First-principles data

When C34H16 (P21/c, No. 14) (-0.75% biaxial strain in the (001) plane) is calculated with rVV10, the theoretical energy gap is 1.31 eV. We ran DFT-r2SCAN on Cs2TiF2Br2Cl2 (Fmmm) and found that its theoretical energy gap is 2.11 eV.